DFT results

crystal  system  functional  remark  TS energy shift, covered minus clean surface, gas-referenced [eV]
dissociation of adsorbed CH3CH2OH into adsorbed CH3CHOH and H on Mo(110) at an EtCp precoverage of 2.3 nm⁻²  1.75 nm² cell  r²SCAN+rVV10//rev-vdW-DF2  the same calculation in rev-vdW-DF2 missed its lab check on clean surfaces' barriers; it binds differently on the clean surface; the clean surface's cell may differ in width  0.63
CH3CH2I* → CH3CHI* + H* on Ru(0001) at a precoverage of 1.3 COD per nm²  1.59 nm² cell, cod: 1,5-cyclooctadiene  r²SCAN+rVV10//rev-vdW-DF2  the same calculation in rev-vdW-DF2 missed its lab check on clean surfaces' barriers; a lower path, on which other bonds change too, may exist; a reactant or product has no intact minimum; the clean surface's cell may differ in width; the clean surface's value is doubtful; further bonds break past the saddle  1.02
Rh(CH2CHCH2)3* + H* → Rh(CH2CHCH2)2* + CH3CHCH2* over Rh(211) at an H precoverage of 11.2 per nm²  1.78 nm² cell  rev-vdW-DF2  this method missed its lab check on clean surfaces' barriers; a lower path, on which other bonds change too, may exist; the clean surface's value is doubtful; the barrier may be too low, as DFT didn't follow the whole path; the clean surface's cell may differ in width; it binds differently on the clean surface  1.40